Simulation summary

Pt₃Rh in Cmmm by PET-OMat-S (machine-learned potential) → mean atomic volume 15 Å3/atom
BaAsO3 in R3m by DFT-r2SCAN → mean atomic volume 18 Å3/atom
Pt₃SSe₅ in R3 by SCAN+rVV10 → mean atomic volume 21 Å3/atom
Pt2IrSi3 in P4/mmm by DFT-r2SCAN → mean atomic volume 14 Å3/atom